Relaxed structures from a DFT study of interstitial Au in Al4Sb3As (P-43m)

They can include metastable forms and reference structures, such as a clean host or a free molecule. Learned potentials proposed many of the starting structures, and made any amorphous part.

A periodic cell (Al24As6AuSb18, atomic moments summing to 0.4 μB), relaxed in r2SCAN+rVV10:
49
Lattice="-6.0351 -6.0351 6.0351 -6.0351 6.0351 6.0351 -6.0351 0 -12.0703" pbc="T T T"
Al -7.459 -1.407 -10.59
Sb -9.036 0.011 -9.014
Al -10.582 -1.457 -7.464
Al -7.468 1.455 -7.449
Al -10.62 4.566 -7.424
As -12.051 -6.029 -6.017
Sb -9.034 -3.015 -6.005
As -11.982 0.011 -6.021
As -6.032 0.008 -6.005
Sb -9.019 3.022 -5.997
Al -10.608 -4.586 -4.576
Al -7.478 -1.435 -4.563
Al -4.602 1.469 -4.556
Al -13.482 -1.485 -4.55
Al -10.585 1.462 -4.548
Sb -12.032 -3.029 -2.977
Sb -6.047 -3.013 -2.996
Sb -9.035 0.009 -2.983
Sb -3.029 0.005 -3.017
Sb -12.062 3.028 -3.004
Sb -15.097 -0.003 -2.919
Al -4.622 -1.401 -1.452
Al -10.613 -1.429 -1.418
Al -13.497 1.472 -1.42
Al -7.475 1.48 -1.434
Al -10.625 4.604 -1.429
Sb -9.073 -3.012 0.021
As -12.075 0.003 0.017
As -6.057 0.014 0.015
Sb -9.071 3.02 0.004
Al -7.479 -1.454 1.438
Al -10.65 1.471 1.443
Al -13.49 -1.448 1.487
Al -4.594 1.409 1.476
Al -7.523 4.585 1.455
Sb -15.094 -0.003 3.021
Sb -9.039 0.029 2.954
Sb -6.002 3.06 3
Sb -12.025 -2.974 3.079
Sb -6.053 -2.985 3.06
Al -7.469 -4.624 4.587
Al -13.566 1.469 4.586
Al -7.448 1.502 4.55
Al -10.562 -1.374 4.675
Sb -9.062 3.127 6.048
Sb -9.033 -3.103 6.067
As -12.17 0.026 6.057
Au -8.93 0.146 6.165
Al -10.684 1.465 7.518

A periodic cell (Al24As6AuSb18, charge -1), relaxed in r2SCAN+rVV10 with forces of up to 0.15 eV/Å left:
49
Lattice="-6.0351 -6.0351 6.0351 -6.0351 6.0351 6.0351 -6.0351 0 -12.0703" pbc="T T T"
As -6.004 0.001 -12.006
Sb -8.907 -0.007 -9.012
Al -7.416 1.456 -7.423
Sb -9.041 -3.027 -6.015
As -5.995 -0.006 -5.986
Sb -9.053 3.008 -6.017
As -12.083 -0.003 -5.916
Al -7.474 -1.454 -4.57
Al -4.556 1.471 -4.573
Al -13.453 4.563 -4.551
Al -10.596 -4.583 -4.54
Al -13.495 -1.483 -4.531
Al -10.604 1.438 -4.541
Sb -12.02 -3.018 -2.961
Sb -6.045 -3.022 -3.011
Sb -15.041 -0.01 -2.998
Sb -9.041 -0.014 -2.997
Sb -3.036 0.002 -2.99
Sb -12.032 3.002 -2.97
Sb -6.04 3.011 -3.021
Al -4.589 -1.46 -1.456
Al -7.477 1.447 -1.461
Al -10.569 -1.469 -1.395
Al -16.63 -1.39 -1.409
Al -13.501 1.445 -1.422
Al -10.596 4.577 -1.406
As -6.007 0.013 -0.083
As -12.072 -0.019 0
Sb -9.028 3.005 0.034
Sb -8.975 -2.977 0.085
Al -10.663 1.452 1.44
Al -13.517 -1.451 1.462
Al -4.586 1.421 1.499
Al -7.49 4.652 1.456
Al -7.369 -1.36 1.583
Sb -9.175 0.011 3.049
Sb -6.02 -3.175 3.059
Sb -15.074 -0.007 3.053
Sb -6.039 3.159 3.05
Au -5.995 0.125 3.178
Al -10.644 -1.485 4.615
Al -4.584 -1.466 4.568
Al -13.523 1.468 4.612
Al -7.545 1.486 4.629
Al -7.493 -4.649 4.652
As -12.072 -0.006 6.017
Sb -9.047 -3.023 6.075
Sb -9.079 3.051 6.106
Al -10.61 1.37 7.491

A periodic cell (Al24As6AuSb18, charge -1), relaxed in r2SCAN+rVV10 with forces of up to 0.16 eV/Å left:
49
Lattice="-6.0351 -6.0351 6.0351 -6.0351 6.0351 6.0351 -6.0351 0 -12.0703" pbc="T T T"
Al -10.602 -1.483 -7.476
Al -7.494 1.424 -7.489
Sb -9.036 -3.066 -6.063
As -12.061 -0.059 -6.042
As -6.039 -0.004 -6.05
Sb -9.066 2.979 -6.03
Al -10.614 -4.612 -4.604
Al -13.496 -1.48 -4.588
Al -7.51 -1.445 -4.633
Al -10.633 1.386 -4.601
Al -4.596 1.477 -4.616
Al -13.48 4.597 -4.583
Sb -6.097 -3.026 -3.054
Sb -12.071 -3.064 -3.026
Sb -9.058 -0.027 -3.026
Sb -3.016 0.066 -3.033
Sb -12.072 2.976 -3.033
Sb -6.058 3.007 -3.033
Al -10.642 -1.475 -1.471
Al -4.573 -1.484 -1.473
Al -13.491 1.382 -1.452
Al -7.474 1.428 -1.464
Al -10.651 4.589 -1.487
Al -16.627 -1.449 -1.439
Sb -9.055 3.019 -0.087
Sb -9.046 -3.034 -0.047
As -12.049 -0.041 -0.008
As -6.032 0.006 -0.014
Al -13.521 -1.467 1.406
Al -7.452 -1.492 1.396
Al -4.584 1.415 1.433
Al -7.49 4.566 1.436
Al -10.573 1.453 1.467
Sb -5.999 -3.03 2.989
Sb -9.039 -0.131 3.008
Sb -15.084 -0.027 2.992
Sb -3.016 -0.029 3.012
Sb -5.976 3.012 3.01
Au -9.034 2.971 3.051
Al -7.464 -4.554 4.576
Al -10.641 -1.498 4.602
Al -13.512 1.424 4.566
Al -7.484 1.427 4.568
As -12.064 0.003 6.013
Sb -9.051 -3.039 6.05
Sb -9.034 3.009 6.096
Al -10.617 1.418 7.462
Sb -9.035 -0.025 9.037
As -12.06 0 12.047

A periodic cell (Al24As6AuSb18, charge +1), relaxed in r2SCAN+rVV10:
49
Lattice="-6.0351 -6.0351 6.0351 -6.0351 6.0351 6.0351 -6.0351 0 -12.0703" pbc="T T T"
Al -7.511 1.42 -7.461
Sb -9.058 -3.022 -6.069
As -6.033 -0.001 -6.038
Sb -9.061 3.019 -6.038
Al -10.66 -4.606 -4.599
Al -7.458 -1.446 -4.591
Al -4.6 1.423 -4.572
Al -10.651 1.457 -4.611
Sb -12.137 -3.018 -3.014
Au -9.059 -3.022 -3.007
Sb -9.052 0.045 -3.016
Sb -3.006 -0.001 -3.02
Sb -12.074 3.016 -3.016
Al -13.503 1.425 -1.46
Al -10.648 -1.438 -1.435
Al -4.558 -1.424 -1.418
Al -7.45 1.457 -1.422
Al -10.637 4.567 -1.424
Sb -9.046 -3.02 0.039
As -12.074 0.004 0.011
As -6.014 0.011 0.008
Sb -9.042 3.017 0.004
Al -13.5 -1.47 1.428
Al -10.589 1.422 1.432
Al -1.452 -1.453 1.452
Al -7.447 -1.424 1.45
Al -4.581 1.46 1.459
Al -7.476 4.585 1.45
Sb -12.062 -3.018 3.019
Sb -6.034 -3.023 3.019
Sb -15.086 -0.044 3.018
Sb -9.04 -0.011 3.019
Sb -3.025 -0.011 3.017
Sb -12.002 3.016 3.02
Sb -6.034 3.022 3.018
Al -7.484 -4.58 4.589
Al -10.612 -1.452 4.587
Al -4.617 -1.424 4.587
Al -13.478 1.428 4.604
Al -7.484 1.46 4.58
Al -4.591 4.588 4.587
Sb -9.055 -3.021 6.034
As -12.051 -0.012 6.046
As -6.051 0.011 6.03
Sb -9.045 3.013 6.042
As -6.052 6.024 6.028
Al -7.505 -1.424 7.457
Al -10.618 1.455 7.485
Sb -9.059 -0.002 9.055

A periodic cell (Al24As6AuSb18, charge -1), relaxed in r2SCAN+rVV10:
49
Lattice="-6.0351 -6.0351 6.0351 -6.0351 6.0351 6.0351 -6.0351 0 -12.0703" pbc="T T T"
Al -7.476 1.42 -7.483
Sb -9.058 -3.023 -6.109
Sb -9.044 3.001 -6.063
As -12.073 -0.003 -6.029
As -6.04 0.001 -6.03
Al -10.601 -4.604 -4.581
Al -7.498 -1.488 -4.562
Al -4.593 1.424 -4.589
Al -10.632 1.484 -4.595
Au -9.048 -3.081 -3.026
Sb -12.134 -3.033 -3.042
Sb -3.009 -0.021 -3.019
Sb -9.051 0.073 -3.016
Sb -12.095 3.007 -3.008
Al -10.596 -1.494 -1.474
Al -4.556 -1.446 -1.415
Al -13.507 1.42 -1.443
Al -7.471 1.484 -1.435
Al -10.649 4.545 -1.409
As -12.062 -0.004 -0.002
As -6.03 -0.003 -0.003
Sb -9.057 3.001 0.035
Sb -9.041 -3.025 0.078
Al -13.486 -1.49 1.415
Al -10.624 1.415 1.45
Al -4.581 1.418 1.447
Al -7.45 -1.443 1.474
Al -7.466 4.556 1.469
Sb -6.037 -3.06 3.022
Sb -12.042 -3.027 3.015
Sb -15.088 -0.127 3.02
Sb -9.054 -0.029 3.03
Sb -3.013 -0.027 3.009
Sb -12.002 3.002 3.041
Sb -6.039 2.967 3.022
Al -7.463 -4.654 4.596
Al -10.606 -1.479 4.616
Al -4.616 -1.442 4.567
Al -13.537 1.433 4.581
Al -7.494 1.421 4.6
Al -4.602 4.552 4.572
Sb -9.039 -3.067 6.025
As -12.073 -0.058 6.044
As -6.03 5.974 6.029
Sb -9.072 2.972 6.058
Al -7.511 -1.447 7.454
Al -10.644 1.381 7.484
Al -7.494 4.556 7.463
Sb -9.06 -0.025 9.057

A periodic cell (Al48As12AuSb36, charge +1), relaxed in r2SCAN+rVV10:
97
Lattice="6.0351 12.0703 6.0351 6.0351 6.0351 -12.0703 -6.0351 12.0703 -6.0351" pbc="T T T"
Al 1.394 19.519 -16.693
Sb -0.028 15.1 -15.062
Sb 2.959 17.926 -15.032
Al 4.547 13.546 -13.526
Al 4.623 19.515 -13.468
Al 4.571 25.612 -13.519
Al 1.306 16.646 -13.384
Sb 2.992 15.102 -12.058
Sb 3.03 21.106 -12.063
As 5.967 12.126 -12.023
As -0.07 18.154 -12.006
As 5.991 24.194 -12.013
Al 4.553 10.617 -10.605
Al 1.443 13.503 -10.623
Al 7.485 13.539 -10.613
Al -1.489 16.647 -10.592
Al 4.589 16.649 -10.617
Al 1.449 19.564 -10.595
Al 7.483 19.556 -10.614
Al 4.572 22.687 -10.596
Al 7.48 25.618 -10.585
Sb 6.026 9.04 -9.064
Sb 0.006 15.086 -9.064
Sb 3.028 18.105 -9.057
Sb 9.043 24.138 -9.05
Sb -0.007 9.067 -9.044
Sb 3.004 12.074 -9.034
Sb 6.038 15.093 -9.04
Sb 9.042 18.105 -9.044
Sb 6.031 21.117 -9.047
Sb 3 24.137 -9.042
Al 4.553 7.501 -7.486
Al 1.427 10.638 -7.468
Al 7.503 10.601 -7.499
Al -1.44 13.499 -7.527
Al 4.605 13.504 -7.485
Al 1.472 16.638 -7.5
Al 7.466 16.673 -7.467
Al 4.579 19.555 -7.477
Al 10.607 19.559 -7.483
Al 1.431 22.703 -7.464
Al 7.475 22.689 -7.48
Al 4.57 25.577 -7.472
Sb -3.076 15.137 -6.21
As 0.034 18.102 -6.066
Sb 3.002 9.072 -6.031
As -0.028 12.092 -6.011
As 6.056 12.052 -6.049
Sb 3.04 15.08 -6.045
Sb 9.034 15.094 -6.034
As 6.019 18.115 -6.02
Sb 3.008 21.124 -6.037
Sb 9.04 21.119 -6.031
As 6.031 24.134 -6.037
Al 1.447 7.479 -4.6
Al -1.436 10.579 -4.601
Al 4.607 10.615 -4.598
Al 1.495 13.497 -4.604
Al 7.479 13.511 -4.589
Al -1.416 16.704 -4.619
Al 4.586 16.651 -4.578
Al 10.604 16.655 -4.582
Al 1.45 19.555 -4.584
Al 7.469 19.56 -4.577
Al 4.584 22.685 -4.597
Au -2.332 14.4 -3.702
Sb -0.014 3.026 -3.012
Sb 2.993 6.044 -3
Sb 0.01 9.039 -3.017
Sb 6.035 9.059 -3.004
Sb 3.042 12.054 -3.023
Sb 0.179 15.132 -2.965
Sb 6.034 15.082 -3.018
Sb -3.008 18.11 -3.029
Sb 3.015 18.108 -3.015
Sb 9.042 18.11 -3.018
Sb -0.007 21.122 -3.027
Sb 3.009 24.127 -3.035
Al 1.309 4.711 -1.463
Al 1.472 10.604 -1.461
Al 7.478 16.655 -1.451
Al 4.593 19.55 -1.453
Al 1.452 22.677 -1.463
Al 4.587 7.481 -1.448
Al 4.581 13.528 -1.449
Al 1.471 16.783 -1.325
Sb 3.03 9.049 0.004
As 0.033 12.033 0.008
As 6.019 12.085 0.013
Sb 3.011 15.096 0.008
Sb 9.04 15.087 0.002
As 6.035 18.101 -0.004
Sb 3.012 21.109 -0.01
Al 4.585 16.667 1.446
Al 4.58 10.632 1.454
Al 7.475 13.527 1.453
As 6.017 12.038 6.008

A periodic cell (Al48As12AuSb36, charge -1), relaxed in r2SCAN+rVV10:
97
Lattice="6.0351 12.0703 6.0351 6.0351 6.0351 -12.0703 -6.0351 12.0703 -6.0351" pbc="T T T"
Sb 0.006 15.095 -15.099
Sb 3.013 18.104 -14.95
Al 1.421 16.645 -13.465
Al 4.603 19.57 -13.473
Al 4.589 25.604 -13.511
Sb 3.01 9.063 -12.064
As 0.025 12.082 -12.092
As 6.017 12.095 -12.073
Sb 3.016 15.076 -12.061
Sb 3.006 21.137 -12.059
As 6.011 24.118 -12.074
As -0.024 18.104 -12.05
Al 4.598 10.625 -10.629
Al 1.452 13.517 -10.613
Al -1.456 16.659 -10.605
Al 4.59 16.656 -10.633
Al 1.443 19.55 -10.625
Al 4.57 22.694 -10.611
Al 7.462 25.534 -10.612
Sb 6.041 9.049 -9.062
Sb 3.032 12.066 -9.065
Sb 6.037 15.091 -9.056
Sb 3.023 18.104 -9.065
Sb 6.042 21.129 -9.056
Sb 3.007 6.048 -9.043
Sb -0.01 9.063 -9.046
Sb 9.051 12.087 -9.031
Sb 0 15.088 -9.048
Sb 3.016 24.151 -9.038
Al 4.595 7.486 -7.484
Al 1.483 10.62 -7.49
Al 7.472 10.623 -7.486
Al -1.481 13.515 -7.481
Al 4.587 13.516 -7.489
Al 1.452 16.663 -7.491
Al 7.486 16.659 -7.483
Al 4.594 19.546 -7.497
Al 10.59 19.559 -7.483
Al 1.449 22.693 -7.477
Al 7.496 22.696 -7.483
Al 4.597 25.604 -7.485
Sb 3.032 21.113 -6.051
Sb 3.024 3.032 -6.043
As 0.02 6.016 -6.029
Sb 3.027 9.046 -6.039
Au -3.007 12.09 -6.035
As 0.102 12.073 -6.04
As 6.027 12.067 -6.032
Sb 3.032 15.1 -6.048
Sb 9.038 15.082 -6.026
Sb -3.017 15.228 -6.037
As 0.027 18.13 -6.037
As 6.047 18.115 -6.036
As 11.97 18.107 -6.031
Al 1.445 7.497 -4.591
Al -1.492 10.637 -4.603
Al 4.581 10.621 -4.586
Al -4.549 13.509 -4.596
Al 1.482 13.527 -4.589
Al 7.473 13.511 -4.584
Al -1.428 16.716 -4.576
Al 4.598 16.659 -4.603
Al 10.585 16.66 -4.578
Al 1.459 19.572 -4.583
Al 7.48 19.569 -4.578
Al 4.617 22.689 -4.642
Sb 3.02 24.142 -3.157
Sb 0.007 3.011 -3.01
Sb -3.008 6.022 -3.012
Sb 3.011 6.056 -3.029
Sb -0.008 9.067 -3.029
Sb 6.036 9.055 -3.017
Sb 3.021 12.07 -3.01
Sb -0.007 15.083 -3.029
Sb 6.035 15.091 -3.016
Sb 3.021 18.092 -3.038
Sb 0.014 21.136 -3.005
Al 1.426 4.642 -1.46
Al -1.452 7.5 -1.459
Al 1.448 10.617 -1.451
Al 4.578 13.52 -1.451
Al 1.443 16.654 -1.458
Al 4.607 19.501 -1.46
Al 4.587 7.483 -1.446
Al 7.493 16.66 -1.447
Al 1.498 22.713 -1.426
Sb 3.019 9.054 0.001
As 0.021 12.07 0.011
As 6.015 12.067 -0.014
Sb 3.019 15.097 -0.001
Sb 3.018 20.984 0
Al 1.451 7.482 1.447
Al 1.458 13.519 1.448
Al 7.465 13.532 1.399
Al 4.591 10.614 1.452
Al 4.598 16.652 1.453
Sb 3.015 12.068 3.01

A periodic cell (Al48As12AuSb36, atomic moments summing to 0.4 μB), relaxed in r2SCAN+rVV10:
97
Lattice="6.0351 12.0703 6.0351 6.0351 6.0351 -12.0703 -6.0351 12.0703 -6.0351" pbc="T T T"
Al 1.429 16.64 -13.503
As 0.005 12.072 -12.077
Sb 3.02 15.088 -12.07
As -0.006 18.102 -12.066
Sb 3.024 21.123 -12.013
Al 4.567 10.64 -10.647
Al 1.451 13.518 -10.628
Al -1.454 16.652 -10.622
Al 4.595 16.655 -10.626
Al 1.435 19.541 -10.607
Al 4.606 22.712 -10.606
Sb 5.972 9.051 -9.065
Sb 3.017 12.076 -9.055
Sb 0.01 15.091 -9.061
Sb 6.032 15.091 -9.05
Sb 3.027 18.102 -9.059
Sb 6.045 21.122 -9.057
Sb 3.014 24.145 -9.052
Sb 6.027 27.156 -9.056
Al 4.569 7.469 -7.472
Al 1.454 10.617 -7.494
Al 7.493 10.615 -7.498
Al -1.429 13.504 -7.508
Al 4.594 13.514 -7.483
Al 1.458 16.66 -7.49
Al 7.485 16.659 -7.486
Al 4.592 19.555 -7.489
Al 1.45 22.692 -7.485
Al 7.486 22.693 -7.489
Al 4.585 25.587 -7.484
Sb -3.019 15.09 -6.106
As 0.018 18.113 -6.055
As 0.002 6.034 -6.038
Sb 3.017 9.056 -6.034
As 0.009 12.068 -6.046
As 6.034 12.071 -6.034
Sb 3.026 15.089 -6.047
Sb 9.047 15.088 -6.034
As 6.037 18.106 -6.039
Sb 3.025 21.125 -6.043
Sb 9.051 21.121 -6.048
Al 1.449 7.484 -4.593
Al -1.427 10.602 -4.614
Al 4.591 10.627 -4.593
Al -4.6 13.505 -4.607
Al 1.471 13.505 -4.608
Al 7.477 13.516 -4.59
Al -1.44 16.665 -4.597
Al 4.591 16.655 -4.592
Al 10.617 16.654 -4.593
Al 1.457 19.553 -4.601
Al 7.486 19.554 -4.593
Al 4.594 22.693 -4.598
Sb 3.022 6.043 -3.025
Sb 0.007 9.05 -3.022
Sb 6.032 9.059 -3.02
Sb -3.017 12.001 -3.026
Sb 3.023 12.066 -3.019
Au -3.002 15.044 -3.049
Sb 0.066 15.089 -3.019
Sb 6.036 15.089 -3.02
Sb 3.027 18.112 -3.027
Sb 9.049 18.101 -3.023
Sb 0.012 21.123 -3.032
Sb 6.039 21.124 -3.027
Sb 3.021 24.135 -3.03
Al 1.43 4.607 -1.474
Al -1.453 7.488 -1.458
Al 4.595 7.485 -1.452
Al 1.455 10.618 -1.451
Al 4.589 13.52 -1.451
Al 7.481 16.656 -1.451
Al 4.596 19.553 -1.456
Al 1.45 22.689 -1.46
Al -1.437 13.507 -1.443
Al 1.471 16.678 -1.435
Al -1.429 19.577 -1.438
As -0.004 6.042 -0.01
Sb 3.026 9.056 -0.008
As 0.019 12.054 0.007
As 6.038 12.072 -0.004
Sb 3.021 15.087 0.001
Sb 9.051 15.087 -0.005
As 0.007 18.113 0.001
Sb 3.02 21.118 -0.015
Al 1.432 7.508 1.427
Al 4.592 10.624 1.443
Al 1.454 13.513 1.446
Al 7.484 13.52 1.445
Al 4.589 16.658 1.442
Al 1.454 19.561 1.449
Sb 3.022 6.101 3.009
Sb 3.019 12.067 3.012
Sb 6.029 15.087 3.01
Sb 3.019 18.104 3.011
Al 4.585 13.512 4.578
As 6.021 12.049 6.014

A periodic cell (Al24As6AuSb18, charge +1), relaxed in r2SCAN+rVV10 with forces of up to 0.10 eV/Å left:
49
Lattice="-6.0351 -6.0351 6.0351 -6.0351 6.0351 6.0351 -6.0351 0 -12.0703" pbc="T T T"
Al -7.434 1.417 -7.557
Sb -9.066 3.069 -6.252
Sb -9.022 -3.015 -6.08
As -6.015 0.009 -6.055
Al -10.578 -4.566 -4.616
Al -7.428 -1.486 -4.639
Al -13.495 -1.449 -4.601
Al -10.644 1.432 -4.645
Al -4.517 1.42 -4.623
Au -8.356 2.342 -3.743
Sb -12.052 3.017 -3.054
Sb -12.032 -3.01 -3.048
Sb -9.057 -0.168 -2.999
Sb -2.986 -0.009 -3.024
Al -4.56 -1.447 -1.462
Al -13.51 1.455 -1.494
Al -10.596 4.582 -1.477
Al -10.69 -1.475 -1.369
Al -7.427 1.423 -1.422
Sb -9.022 -3.008 -0.018
As -12.061 0.048 -0.005
As -5.992 -0.013 0.004
Sb -9.026 3.013 -0.02
Al -13.477 -1.398 1.421
Al -7.46 -1.448 1.441
Al -10.583 1.46 1.449
Al -4.558 1.463 1.438
Al -7.468 4.587 1.432
Sb -11.868 -2.981 3.044
Sb -6.014 -3.003 3.008
Sb -15.07 0.014 2.997
Sb -9.021 0.012 3.003
Sb -3 -0.014 2.985
Sb -12.035 3.02 3.003
Sb -6.015 3.028 2.998
Al -7.484 -4.551 4.561
Al -4.562 -1.443 4.564
Al -13.502 1.467 4.555
Al -7.457 1.464 4.566
Al -10.575 -1.32 4.677
As -6.056 -5.976 6.042
Sb -9.042 -2.997 6.026
As -6.025 -0.013 5.997
Sb -9.028 3.021 6.009
As -12.084 0.057 6.058
Al -10.601 1.486 7.476
Al -7.47 4.586 7.453
Sb -9.037 0.01 9.016
Al -10.711 -1.321 10.569

A periodic cell (Al48As12AuSb36, charge +1), relaxed in r2SCAN+rVV10:
97
Lattice="6.0351 12.0703 6.0351 6.0351 6.0351 -12.0703 -6.0351 12.0703 -6.0351" pbc="T T T"
Al 1.442 19.568 -16.656
Sb 3.014 12.078 -15.083
Al 1.45 16.648 -13.533
Al 4.586 25.589 -13.517
Sb 2.959 21.175 -12.254
As 6.02 6.051 -12.056
Sb 3.01 9.059 -12.064
Sb 3.013 15.075 -12.08
As -0.018 18.077 -12.096
As -0.039 12.122 -12.014
As 6.01 18.129 -12.048
Al 1.394 19.528 -10.663
Al 4.618 22.743 -10.653
Al 4.582 10.636 -10.626
Al 1.446 13.549 -10.589
Al 4.603 16.618 -10.64
Al -1.467 16.662 -10.616
Al 7.48 25.596 -10.62
Au 3.675 20.465 -9.727
Sb 6.051 15.074 -9.054
Sb 3.026 24.15 -9.061
Sb 6.026 27.157 -9.058
Sb 3.006 6.038 -9.042
Sb -0.008 9.051 -9.043
Sb 6.02 9.06 -9.049
Sb 3.008 12.068 -9.047
Sb 9.031 12.082 -9.038
Sb -0.024 15.102 -9.032
Sb 2.971 17.935 -9.003
Sb 6.207 21.16 -8.989
Al 4.572 7.494 -7.482
Al 1.439 10.624 -7.479
Al 7.348 10.748 -7.51
Al -1.465 13.514 -7.476
Al 4.554 13.548 -7.495
Al 7.502 16.645 -7.494
Al 10.617 19.565 -7.485
Al 1.462 22.677 -7.498
Al 4.573 25.614 -7.481
Al 1.315 16.648 -7.359
Al 4.621 19.517 -7.429
Al 7.508 22.818 -7.365
As -0.015 6.047 -6.019
Sb 3.009 9.053 -6.029
As -0.005 12.069 -6.038
As 5.974 12.124 -5.996
Sb -3.027 15.092 -6.033
Sb 3.001 15.104 -6.029
Sb 9.065 15.086 -6.03
As 6.071 18.073 -6.02
As -0.063 18.152 -5.974
Sb 3.027 21.106 -6.025
Al 1.434 7.498 -4.58
Al -1.45 10.622 -4.597
Al 4.559 10.623 -4.573
Al 1.448 13.509 -4.596
Al 7.484 13.542 -4.583
Al -1.483 16.653 -4.56
Al 4.589 16.653 -4.582
Al 10.613 16.673 -4.579
Al 1.446 19.566 -4.56
Al 7.48 19.565 -4.576
Al 4.571 22.693 -4.562
Sb 3.004 6.042 -3.017
Sb 6.025 9.038 -3.026
Sb -0.006 9.067 -3.008
Sb -3.026 12.06 -3.033
Sb 3.007 12.074 -3.002
Sb 0.013 15.087 -3.032
Sb 6.039 15.091 -3.006
Sb 3.028 18.104 -3.021
Sb -0.002 21.131 -3.001
Sb 2.998 24.141 -3.007
Al 1.44 4.59 -1.451
Al -1.441 7.485 -1.452
Al 4.557 7.497 -1.451
Al -1.435 13.503 -1.495
Al 4.603 13.508 -1.452
Al 1.47 16.643 -1.464
Al 1.428 10.643 -1.438
Al 7.465 16.677 -1.432
Al 4.576 19.559 -1.441
Al 1.432 22.708 -1.43
As -0.002 6.033 -0.002
Sb 3.006 9.073 -0.003
As 6.052 12.055 -0.009
Sb 3.04 15.081 -0.009
Sb 9.036 15.095 0.005
As 0.033 18.103 -0.027
Sb 3.009 21.127 0.002
Al 1.45 7.487 1.428
Al 4.603 10.618 1.439
Al 1.492 13.503 1.431
Al 7.476 13.519 1.446
Al 4.583 16.659 1.456
Sb 3.037 12.056 3.016
Sb 6.031 15.086 3.018

A periodic cell (Al24As6AuSb18, atomic moments summing to 0.4 μB), relaxed in r2SCAN+rVV10 with forces of up to 0.12 eV/Å left:
49
Lattice="-6.0351 -6.0351 6.0351 -6.0351 6.0351 6.0351 -6.0351 0 -12.0703" pbc="T T T"
Sb -9.03 0.025 -9.07
Al -10.598 -1.409 -7.491
Al -7.473 1.495 -7.514
Sb -9.058 -2.992 -6.054
As -6.049 0.035 -6.064
Sb -9.061 3.043 -6.076
Al -10.63 -4.551 -4.61
Al -13.474 -1.435 -4.6
Al -7.46 -1.439 -4.636
Al -4.584 1.427 -4.607
Al -10.646 1.496 -4.639
Sb -9.034 0.043 -3.124
Sb -12.019 -2.969 -3.004
Sb -6.027 -2.976 -3.028
Sb -2.993 0.026 -3.024
Sb -12.07 3.045 -3.034
Al -4.548 -1.432 -1.468
Al -13.553 1.486 -1.492
Al -7.46 1.528 -1.531
Al -10.644 4.662 -1.492
Al -10.564 -1.366 -1.417
Sb -9.016 -3.074 -0.007
As -12.148 0.046 -0.031
As -5.957 0.041 -0.033
Sb -9.056 3.137 -0.037
Au -8.901 0.079 0.08
Al -13.54 -1.425 1.404
Al -1.432 -1.423 1.427
Al -10.646 1.476 1.419
Al -4.55 1.481 1.433
Al -7.454 4.651 1.425
Al -7.407 -1.481 1.469
Sb -12.033 -2.963 2.953
Sb -5.966 -3.034 3.03
Sb -15.088 0.028 2.969
Sb -6.019 3.052 2.976
Sb -9.04 0.011 3.068
Al -13.49 1.436 4.539
Al -7.461 -4.568 4.585
Al -10.613 -1.45 4.595
Al -7.443 1.498 4.571
As -6.023 -6.014 6.02
Sb -9.012 -2.992 6.028
As -12.04 0.027 6.002
As -6.031 0.024 6.005
Sb -9.027 3.041 6.018
Al -10.588 1.457 7.444
Sb -9.042 0.004 9.009
Al -10.619 -1.414 10.594

A periodic cell (Al24As6AuSb18, charge +2, net moment 1 μB), relaxed in HSE06:
49
Lattice="-6.0351 -6.0351 6.0351 -6.0351 6.0351 6.0351 -6.0351 0 -12.0703" pbc="T T T"
Sb -9.064 -0.021 -9.037
Al -7.541 1.428 -7.457
As -6.033 0.013 -6.058
Sb -9.087 -3.033 -6.026
Sb -9.075 3.023 -6.018
Al -10.73 -4.625 -4.597
Al -7.412 -1.431 -4.593
Al -4.604 1.428 -4.593
Al -10.668 1.452 -4.608
Sb -12.17 -3.019 -3.006
Au -9.045 -3.028 -3.015
Sb -15.1 0.011 -2.99
Sb -9.052 0.024 -3.015
Sb -3.004 0.01 -3.042
Sb -12.076 3.019 -3.004
Al -10.69 -1.43 -1.437
Al -4.541 -1.411 -1.43
Al -13.498 1.429 -1.439
Al -7.433 1.45 -1.423
Al -10.637 4.57 -1.423
Sb -9.017 -3.031 -0.007
As -12.071 0.013 0.028
As -5.993 0.016 0.003
Sb -9.03 3.02 -0.013
Al -13.501 -1.465 1.429
Al -7.42 -1.408 1.443
Al -10.562 1.427 1.425
Al -1.467 -1.464 1.457
Al -4.573 1.463 1.473
Al -7.472 4.576 1.452
Sb -12.061 -3.018 3.008
Sb -6.033 -3.031 3.02
Sb -15.089 -0.014 3.018
Sb -9.039 -0.021 3.005
Sb -11.965 3.017 3.011
Sb -6.034 3.018 3.02
Al -7.498 -4.578 4.581
Al -10.598 -1.465 4.582
Al -4.645 -1.405 4.597
Al -13.408 1.409 4.602
Al -7.494 1.462 4.567
Al -4.595 4.578 4.585
Sb -9.051 -3.024 6.042
As -6.075 0.016 6.038
Sb -9.051 3.01 6.033
As -6.08 6.004 6.015
As -12.024 -0.033 6.058
Al -7.525 -1.412 7.471
Al -10.604 1.457 7.493
